Calculated properties

Task: estimate the HSE06 result for W2TcAsSe5 [Cm].
Answer: calculated band gap Eg 1.37 eV

Measurements on AgIO3 (Pca21) find a band gap of 3.4 eV (approximate value).
Q: What does HSE06 give for β-silver(I) iodate?
A: The calculated band gap Eg is 3.21 eV.

Task: estimate the HSE06 result for K2HgSe2 [I4/mmm].
Answer: calculated band gap Eg 2.49 eV

Q: What does GW (G₀W₀@r2SCAN) give for GeSbTe2I [No. 164] (start: r²SCAN)?
A: The calculated band gap Eg is 1.12 eV.